Calculated properties

With DFT (PBEsol), we obtain for the (10-10) facet of hexagonal AsCoNi in P-62m (10.4 Å thick) a specific surface energy of 1.66 J/m².
With r2SCAN meta-GGA, we obtain for NbV2Ru6Zn3 in Immm a bulk modulus B_0 of 244 GPa.